Simulation summary

Sr3GaAl (space group Pmmn); DFT (r2SCAN); number of 4s electrons per gallium atom in filled states 1.3; barycentre of the filled part of the Ga 4s band referenced to the Fermi energy -6.05 eV; number of 4p electrons per gallium atom in filled states 3.1; barycentre of the filled part of the Ga 4p band referenced to the Fermi energy -1.65 eV; number of 3p electrons per aluminum atom in filled states 2.9; barycentre of the filled part of the Al 3p band referenced to the Fermi energy -1.65 eV
C10H16N6NiO6 (space group P2_1/c); r2SCAN+rVV10; number of 2p electrons per nitrogen atom in filled states 3.5; VBM-referenced center of mass of the occupied N 2p partial DOS -5.24 eV; number of 1s electrons per hydrogen atom in filled states 0.6; VBM-referenced center of mass of the occupied H 1s partial DOS -6.17 eV
YbMn2Ge2 (space group I4/mmm); DFT (r2SCAN); number of 5d electrons per ytterbium atom in filled states 1.9; barycentre of the filled part of the Yb 5d band referenced to the Fermi energy -4.18 eV; number of 4f electrons per ytterbium atom in filled states 13.7; barycentre of the filled part of the Yb 4f band referenced to the Fermi energy -0.34 eV; number of 3d electrons per manganese atom in filled states 5.6; barycentre of the filled part of the Mn 3d band referenced to the Fermi energy -3.19 eV
Y3Te2S (space group P-3m1); r2SCAN+rVV10; number of 4d electrons per yttrium atom in filled states 2.2; number of 5s electrons per tellurium atom in filled states 1.6; barycentre of the filled part of the Te 5s band referenced to the Fermi energy -12.87 eV; number of 5p electrons per tellurium atom in filled states 4.5; barycentre of the filled part of the Te 5p band referenced to the Fermi energy -4.51 eV; number of 3p electrons per sulfur atom in filled states 4.6
Tl3PaV2Se6 (space group C2/m); r2SCAN+rVV10; number of 6s electrons per thallium atom in filled states 1.8; VBM-referenced center of mass of the occupied Tl 6s partial DOS -5.26 eV; number of 6p electrons per thallium atom in filled states 1.0; number of 6d electrons per protactinium atom in filled states 2.8; number of 5f electrons per protactinium atom in filled states 1.7; VBM-referenced center of mass of the occupied Pa 5f partial DOS -1.55 eV
Ba2PtAg2 (space group C2/m); DFT (r2SCAN); number of 5p electrons per barium atom in filled states 6.0; barycentre of the filled part of the Ba 5p band referenced to the Fermi energy -14.05 eV; number of 5d electrons per platinum atom in filled states 9.5; barycentre of the filled part of the Pt 5d band referenced to the Fermi energy -2.43 eV; number of 4d electrons per silver atom in filled states 9.9; barycentre of the filled part of the Ag 4d band referenced to the Fermi energy -4.91 eV
Ca2FeIr2 (space group Immm); DFT (r2SCAN); number of 3d electrons per iron atom in filled states 6.6; barycentre of the filled part of the Fe 3d band referenced to the Fermi energy -2.95 eV; number of 5d electrons per iridium atom in filled states 8.4; barycentre of the filled part of the Ir 5d band referenced to the Fermi energy -2.63 eV
WTe3O12 (space group P2); DFT (r2SCAN); number of 2p electrons per oxygen atom in filled states 4.9; VBM-referenced center of mass of the occupied O 2p partial DOS -2.38 eV